Computed values

Ti5MoSe8 (titanium molybdenum selenide) [Pm], intermediate pair configuration / GFN1-xTB (tight binding) / density of states within about 0.4 eV of the Fermi level: 2.312 states/eV per atom
Cu7Si (copper silicide) [Immm] / PBEsol / density of states within about 0.4 eV of the Fermi level: 0.288 states/eV per atom
Rh-Co compound RhCo [P3m1], point defect Ag(Rh) (site 5 of 7), dopant: Ag, 4.76% / v2-sregTM / density of states within about 0.4 eV of the Fermi level: 1.195 states/eV per atom / spin polarisation near the Fermi level: -24.09 % / net spin moment of the cell: 44.34 μB / largest spin moment on one atom: 1.993 μB
Zr-Nb compound Zr2Nb [P4/nmm] / SG4 / density of states within about 0.4 eV of the Fermi level: 1.472 states/eV per atom
ordered TaMo0.5W0.5S1.5Se2.5 [Cm] / rev-vdW-DF2 / density of states within about 0.4 eV of the Fermi level: 0.385 states/eV per atom / energy of mixing from Ta2Mo2S3Se5 and Ta2W2S3Se5 in the Cm structure: -0.332 meV/atom
Sc-Ga-Bi compound Sc10Ga3Bi3 [P-62m] / r2SCAN+rVV10 / density of states within about 0.4 eV of the Fermi level: 0.683 states/eV per atom
Y-Sc-Au compound Y2ScAu2 [P4/mbm] / HSEsol / density of states within about 0.4 eV of the Fermi level: 0.969 states/eV per atom
HfIrGe (hafnium iridium germanide) [P63mc], neutral point defect V(Ir), 36 atoms/cell / HSE06 / density of states within about 0.4 eV of the Fermi level: 0.408 states/eV per atom
Ta2VC2Si [I4mm] / PBEsol / density of states within about 0.4 eV of the Fermi level: 0.415 states/eV per atom
ordered Ba0.5Ca0.5CuSi [P-3m1], neutral point defect Si(Cu), 24 atoms/cell / LDA / density of states within about 0.4 eV of the Fermi level: 0.527 states/eV per atom
FeCoSn2 [P4/mmm] / PBEsol / density of states within about 0.4 eV of the Fermi level: 0.813 states/eV per atom / spin polarisation near the Fermi level: -6.85 % / largest spin moment on one atom: 1.128 μB / magnetocrystalline anisotropy (positive for an easy axis): 0.023 meV/atom / magnetocrystalline anisotropy per volume (positive for an easy axis): 0.252 MJ/m³ / orbital moment of the most magnetic element: 0.044 μB
TaMo3S7Se [P3m1], point defect Cl(Se), site fraction 1/4 / GFN1-xTB (tight binding) / density of states within about 0.4 eV of the Fermi level: 0.357 states/eV per atom